Relaxed structures from a DFT study of these cases:
- a Ga dangling bond (backed by three As) with added Cl near the interface of HfO2 on GaAs(110)
- a Ga dangling bond (backed by three As) near the interface of HfO2 on GaAs(110)

They can include metastable forms and reference structures, such as a clean host or a free molecule. Learned potentials proposed many of the starting structures, and made any amorphous part.

A periodic cell (As48ClGa48H3Hf39O78), relaxed in r2SCAN:
217
Lattice="11.3358 0 0 0 12.0234 0 -0.0142 0.5917 27.5038" pbc="T T T"
As 7.077 0.079 0.005
Ga 8.204 2.258 0.099
As 6.884 4.354 0.279
As 1.169 0.059 0.352
As 1.245 4.074 0.447
Ga 8.716 10.356 0.496
Ga 8.483 6.15 0.633
Ga 2.65 10.146 0.584
Ga 2.594 2.04 0.723
As 1.271 8.079 0.729
As 7.329 8.31 0.658
Ga 2.606 6.032 0.817
Ga 5.828 0.174 2.198
As 9.787 2.166 2.22
Ga 5.636 4.167 2.412
As 4.291 10.235 2.385
Ga 11.291 0.199 2.46
As 4.262 2.109 2.527
Ga 11.26 4.087 2.504
As 4.299 6.199 2.516
Ga 5.684 8.233 2.505
As 9.916 6.138 2.581
As 9.934 10.211 2.595
Ga 11.249 8.18 2.721
Ga 8.488 2.148 4.326
As 7.052 0.16 4.362
As 1.439 4.149 4.438
As 7.05 4.136 4.431
Ga 2.851 10.231 4.421
As 1.406 0.199 4.459
Ga 2.882 2.153 4.539
Ga 8.442 6.146 4.523
Ga 2.844 6.174 4.509
As 7.069 8.183 4.514
Ga 8.461 10.204 4.53
As 1.457 8.195 4.574
Ga 5.671 0.16 6.392
As 9.906 2.171 6.356
Ga 0.001 4.168 6.422
As 4.234 10.199 6.447
Ga 11.33 0.175 6.479
As 4.261 2.156 6.534
Ga 5.666 4.16 6.465
As 4.261 6.17 6.507
As 9.912 6.172 6.48
Ga -0.004 8.182 6.544
Ga 5.648 8.194 6.498
As 9.921 10.187 6.506
Ga 8.498 2.172 8.372
As 1.438 4.177 8.402
As 7.101 12.173 8.38
Ga 2.822 2.155 8.515
As 7.077 4.17 8.465
Ga 2.848 6.179 8.516
Ga 8.491 6.179 8.479
As 1.429 8.173 8.524
As 7.076 8.193 8.489
Ga 2.816 10.202 8.463
Ga 8.526 10.175 8.521
As 1.389 12.193 8.51
As 9.96 2.192 10.348
Ga 0.045 4.189 10.385
Ga 5.66 12.18 10.355
As 4.228 2.144 10.511
Ga 5.617 4.168 10.456
As 4.248 6.197 10.534
As 9.917 6.165 10.466
Ga 0.039 8.133 10.544
Ga 5.633 8.225 10.473
As 9.981 10.149 10.525
As 4.187 10.207 10.48
Ga 0.004 12.197 10.561
As 7.265 12.175 12.216
Ga 8.481 2.268 12.263
As 1.509 4.159 12.343
As 7.018 4.185 12.448
Ga 8.373 6.206 12.371
As 7.012 8.22 12.473
Ga 8.556 10.112 12.511
Ga 2.728 10.2 12.506
Ga 2.897 2.123 12.605
As 1.45 8.104 12.575
As 1.356 12.222 12.65
Ga 2.959 6.131 12.661
Ga 5.657 12.099 13.936
As 10.001 2.32 14.211
Ga 11.31 4.477 14.159
As 9.668 6.231 14.411
Ga 11.175 8.184 14.419
As 4.145 10.223 14.42
Ga 5.685 4.155 14.536
Ga 5.634 8.239 14.524
As 4.332 2.061 14.583
Ga 11.12 12.214 14.634
As 9.788 10.18 14.683
As 4.284 6.175 14.761
H 8.945 2.375 15.294
O 1.152 5.026 15.435
O 6.485 11.679 15.59
H 6.581 8.467 15.744
O 7.027 4.123 15.952
O 0.412 8.009 16.311
O 0.096 0.717 16.51
Hf 4.379 11.929 16.622
Hf 8.335 5.612 16.731
Hf 1.577 6.243 16.817
O 8.671 7.889 17.203
O 9.075 3.819 17.299
Hf 10.249 9.061 17.323
O 6.537 6.296 17.43
Hf 7.249 11.618 17.372
O 3.098 1.19 17.479
O 5.867 1.2 17.464
O 2.74 10.752 17.477
Hf 10.404 2.336 17.636
Hf 6.934 2.87 17.621
O 3.246 7.483 17.629
O 8.545 1.313 17.682
O 2.898 4.915 17.708
O 5.103 3.788 17.847
O 5.388 10.514 17.778
O 8.993 10.659 17.798
O 0.25 5.535 18.047
Hf 4.645 5.94 18.016
Hf 1.309 12.195 18.059
O 1.097 2.47 18.197
Hf 3.228 3.022 18.386
Hf 3.711 9.292 18.466
O 8.732 5.95 18.738
O 0.072 10.426 18.674
Hf 7.436 7.568 18.921
O 10.637 7.943 19.048
O 10.826 0.939 19.126
O 5.293 7.764 19.23
O 7.265 11.793 19.474
Hf 10.566 5.94 19.64
Hf 9.341 11.693 19.588
O 7.16 3.231 19.654
O 10.43 3.465 19.656
O 2.156 9.06 19.851
O 7.718 9.277 19.863
O 1.95 0.68 19.985
O 4.357 2.152 20.045
O 4.907 5.234 19.989
O 2.268 3.751 20.053
O 4.211 10.338 20.204
Hf 0.731 2.417 20.426
Hf 0.173 9.158 20.367
Hf 6.283 10.47 20.611
O 7.264 6.821 20.821
Hf 8.792 3.394 20.909
O 8.94 1.249 20.954
Hf 5.539 3.453 20.993
O 0.691 6.394 21.038
O 10.144 10.611 21.087
O 9.43 5.283 21.221
Hf 3.494 0.614 21.258
Hf 5.274 6.804 21.256
O 3.3 7.07 21.459
Hf 2.29 5.162 21.559
O 5.426 12.082 21.582
O 10.052 8.034 21.676
Hf 3.131 9.165 21.727
O 5.299 8.829 21.88
O 0.181 1.275 22.068
O 0.875 3.716 22.096
O 7.25 4.334 22.115
O 1.146 8.926 22.227
O 4.115 4.27 22.269
O 7.548 10.839 22.308
O 3.046 11.061 22.547
O 2.868 1.892 22.582
Hf 8.205 6.26 22.571
O 5.954 2.296 22.682
Hf 9.206 9.569 22.732
Hf 9.687 0.873 22.835
O 9.367 2.978 22.825
Hf 0.218 7.248 23.059
O 5.885 6.499 23.174
O 7.756 8.262 23.339
O 1.796 5.895 23.38
Hf 6.284 12.252 23.364
O 10.017 6.053 23.609
Hf 0.927 2.442 23.723
O 10.048 11.131 23.794
Hf 5.82 8.651 23.911
O 7.935 1.126 24.02
Hf 4.224 3.012 24.01
Hf 7.65 3.17 23.982
O 3.531 8.862 23.953
O 10.265 8.595 24.178
O 5.576 10.594 24.309
O 4.592 0.905 24.372
O 7.848 5.339 24.473
Hf 3.418 11.344 24.54
O 10.719 1.439 24.598
O 1.738 12.426 24.686
O 2.393 3.245 24.806
O 4.009 5.041 24.82
O 5.974 3.584 24.915
O 0.172 4.235 24.895
Hf 5.831 5.683 25.17
O 0.89 7.273 25.17
Hf 2.03 5.26 25.284
O 0.967 9.868 25.337
Hf 9.811 5.104 25.383
Hf 11.312 11.671 25.389
O 5.673 7.623 25.558
Hf 2.559 8.537 25.681
O 8.824 3.371 25.782
Hf 10.733 8.575 26.084
O 3.416 10.313 26.332
O 3.095 6.767 26.449
O 9.733 6.794 26.579
O 10.013 10.424 26.602
Cl 4.299 2.419 26.792
H 6.411 8.879 26.967

A periodic cell (As48ClGa48H3Hf39O78), relaxed in HSE06:
217
Lattice="11.3358 0 0 0 12.0234 0 -0.0142 0.5917 27.5038" pbc="T T T"
As 7.077 0.089 0.009
Ga 8.207 2.268 0.1
As 6.889 4.364 0.28
As 1.172 0.067 0.351
As 1.251 4.082 0.452
Ga 8.718 10.363 0.488
Ga 8.492 6.158 0.636
Ga 2.653 10.155 0.581
Ga 2.6 2.048 0.719
As 1.272 8.087 0.731
As 7.33 8.314 0.658
Ga 2.611 6.04 0.814
Ga 5.831 0.184 2.196
As 9.787 2.175 2.214
Ga 5.639 4.175 2.41
As 4.293 10.245 2.385
Ga 11.292 0.209 2.458
As 4.266 2.116 2.524
Ga 11.264 4.094 2.506
As 4.303 6.209 2.516
Ga 5.687 8.242 2.505
As 9.923 6.146 2.585
As 9.933 10.22 2.591
Ga 11.249 8.191 2.725
Ga 8.491 2.157 4.323
As 7.053 0.171 4.36
As 7.051 4.146 4.429
As 1.443 4.157 4.438
Ga 2.854 10.243 4.419
As 1.407 0.209 4.457
Ga 2.887 2.162 4.537
Ga 2.846 6.183 4.508
Ga 8.444 6.155 4.524
As 7.073 8.193 4.513
Ga 8.463 10.215 4.53
As 1.463 8.206 4.575
Ga 5.674 0.171 6.391
As 9.908 2.182 6.353
Ga 0.004 4.178 6.421
As 4.236 10.21 6.446
Ga -0.004 0.186 6.479
As 4.264 2.166 6.535
Ga 5.669 4.17 6.465
As 4.264 6.18 6.505
As 9.915 6.182 6.48
Ga -0.001 8.193 6.543
Ga 5.65 8.205 6.497
As 9.924 10.197 6.504
Ga 8.501 2.183 8.371
As 1.442 4.188 8.401
As 7.105 12.184 8.379
Ga 2.825 2.165 8.516
As 7.08 4.181 8.466
Ga 2.851 6.19 8.515
Ga 8.494 6.19 8.478
As 1.433 8.184 8.523
As 7.08 8.205 8.488
Ga 2.818 10.214 8.463
Ga 8.53 10.187 8.521
As 1.39 12.204 8.511
As 9.964 2.205 10.347
Ga 0.049 4.202 10.385
Ga 5.664 12.19 10.354
As 4.231 2.155 10.512
Ga 5.618 4.179 10.456
As 4.252 6.21 10.533
As 9.92 6.176 10.466
Ga 0.044 8.144 10.544
Ga 5.635 8.238 10.471
As 4.188 10.221 10.481
As 9.986 10.159 10.524
Ga 0.007 12.209 10.564
As 7.278 12.184 12.209
Ga 8.483 2.283 12.262
As 1.517 4.171 12.341
Ga 8.375 6.217 12.369
As 7.018 4.198 12.452
As 7.014 8.232 12.47
Ga 8.563 10.12 12.511
Ga 2.729 10.214 12.506
Ga 2.899 2.133 12.604
As 1.453 8.116 12.574
Ga 2.964 6.143 12.658
As 1.356 12.235 12.654
Ga 5.673 12.105 13.932
As 10.007 2.341 14.206
Ga 11.321 4.496 14.16
As 9.674 6.247 14.407
Ga 11.183 8.2 14.422
As 4.153 10.238 14.416
Ga 5.687 4.164 14.543
Ga 5.635 8.25 14.521
As 4.345 2.062 14.573
Ga 11.122 12.236 14.637
As 9.796 10.196 14.68
As 4.284 6.186 14.758
H 8.963 2.408 15.299
O 1.148 5.044 15.444
O 6.473 11.693 15.599
H 6.59 8.469 15.742
O 7.02 4.134 15.963
O 0.411 8.027 16.311
O 0.094 0.744 16.511
Hf 4.376 11.951 16.62
Hf 8.332 5.621 16.732
Hf 1.582 6.262 16.819
O 8.668 7.895 17.203
O 9.063 3.824 17.302
Hf 10.241 9.072 17.325
O 6.539 6.304 17.437
Hf 7.239 11.624 17.379
O 3.093 1.215 17.472
O 5.869 1.208 17.469
O 2.741 10.779 17.48
Hf 10.4 2.348 17.641
Hf 6.93 2.879 17.63
O 3.248 7.498 17.631
O 8.546 1.32 17.695
O 2.903 4.931 17.706
O 5.378 10.53 17.774
O 8.983 10.665 17.798
O 5.102 3.8 17.86
Hf 4.645 5.951 18.019
O 0.26 5.567 18.059
Hf 1.311 12.223 18.06
O 1.094 2.483 18.202
Hf 3.222 3.04 18.39
Hf 3.706 9.311 18.465
O 8.735 5.961 18.732
O 0.057 10.448 18.674
Hf 7.435 7.572 18.919
O 10.832 0.958 19.125
O 10.634 7.963 19.053
O 5.29 7.763 19.228
O 7.27 11.795 19.476
Hf 10.565 5.958 19.643
Hf 9.343 11.715 19.578
O 7.156 3.238 19.663
O 10.427 3.478 19.656
O 2.151 9.089 19.852
O 7.692 9.28 19.859
O 1.955 0.705 19.984
O 4.901 5.247 19.996
O 4.349 2.171 20.052
O 2.26 3.771 20.051
O 4.218 10.336 20.202
Hf 0.729 2.435 20.425
Hf 0.166 9.181 20.368
Hf 6.282 10.48 20.619
O 7.258 6.826 20.819
Hf 8.789 3.408 20.909
O 8.947 1.264 20.954
Hf 5.533 3.47 20.998
O 0.685 6.395 21.047
O 10.13 10.625 21.081
O 9.419 5.298 21.218
Hf 5.271 6.825 21.248
Hf 3.493 0.634 21.263
O 3.299 7.083 21.457
Hf 2.289 5.171 21.568
O 5.422 12.097 21.58
O 10.06 8.059 21.674
Hf 3.126 9.178 21.726
O 5.29 8.84 21.884
O 0.18 1.296 22.067
O 0.886 3.721 22.1
O 7.246 4.339 22.114
O 1.144 8.937 22.221
O 4.111 4.277 22.274
O 7.536 10.844 22.314
O 3.046 11.075 22.537
O 2.868 1.902 22.594
Hf 8.194 6.269 22.572
O 5.945 2.31 22.691
Hf 9.204 9.584 22.732
Hf 9.688 0.895 22.838
O 9.355 2.99 22.824
Hf 0.211 7.261 23.054
O 5.886 6.517 23.169
O 7.754 8.275 23.332
O 1.793 5.914 23.381
Hf 6.279 12.266 23.363
O 10.005 6.073 23.61
Hf 0.941 2.443 23.721
O 10.042 11.148 23.789
Hf 5.821 8.663 23.907
O 7.931 1.14 24.012
Hf 4.223 3.02 24.017
Hf 7.644 3.182 23.983
O 3.525 8.898 23.961
O 10.261 8.61 24.175
O 5.573 10.608 24.306
O 4.59 0.91 24.371
O 7.844 5.345 24.468
Hf 3.424 11.342 24.534
O 10.728 1.448 24.592
O 1.736 12.419 24.684
O 2.393 3.257 24.812
O 4.006 5.05 24.821
O 5.971 3.601 24.916
O 0.172 4.256 24.898
Hf 5.826 5.694 25.163
O 0.883 7.288 25.168
Hf 2.025 5.27 25.281
O 0.956 9.873 25.346
Hf 9.809 5.117 25.377
Hf 11.311 11.678 25.384
O 5.679 7.634 25.549
Hf 2.547 8.549 25.685
O 8.821 3.388 25.783
Hf 10.729 8.583 26.079
O 3.408 10.323 26.33
O 3.086 6.778 26.444
O 9.73 6.801 26.579
O 10.01 10.433 26.597
Cl 4.31 2.43 26.797
H 6.419 8.854 26.962
